| formula | symmetry | theory | remark | net moment [μB/atom] |
|---|---|---|---|---|
| SrHgCl | P4/nmm | r²SCAN+rVV10 | - | 0.00 |
| Li2CaTiO4 | I-42m | PBE | - | 0.00 |
| V4AlGeC2 | P-3m1 | r²SCAN | - | 0.00 |
| Hf2NbN3 | P-3m1 | r²SCAN | - | 0.00 |
| TiMoP | P-62m | r²SCAN | - | 0.00 |
| K2PoI6 | Fm-3m | r²SCAN+rVV10 | - | 0.00 |
| Ba3GeTeF5 | P-3m1 | r²SCAN+rVV10 | - | 0.00 |
| BaZnPb | P63/mmc | r²SCAN | - | 0.00 |
| Zr2Se3 | R3m | r²SCAN+D4 | the magnetic order is undecided | 0.34 |
| MoCuBeB2 | I-4m2 | r²SCAN | - | 0.00 |
| Ti5Ru3 | Im-3m | r²SCAN | - | 0.00 |
| RbCaSb | P4/nmm | r²SCAN | - | 0.00 |
| Na3AlAs2 | Ibam | r²SCAN+rVV10 | - | 0.00 |
| GaAl2BC3 | P63cm | r²SCAN | - | 0.00 |
| Tl4TiS4 | P-1 | r²SCAN+rVV10 | - | 0.00 |
| La3InB | Pm-3m | r²SCAN | - | 0.00 |
| LiCaCeIr3 | R3m | r²SCAN | - | 0.00 |
| AcAlSi | I41md | r²SCAN | - | 0.00 |
| Nb4Mn4GaSb3 | P-43m | PBE | - | 0.50 |
| BaNiH3 | Pm-3m | r²SCAN | the magnetic order is undecided | 0.04 |
| SrGa2Te4 | I-4 | r²SCAN+rVV10 | - | 0.00 |
| SrAc2S2F4 | I4/mmm | r²SCAN+rVV10 | - | 0.00 |
| AgBiF4 | P4/mmm | r²SCAN | - | 0.00 |
| SrAg4Sb2 | R-3m | r²SCAN+rVV10 | - | 0.00 |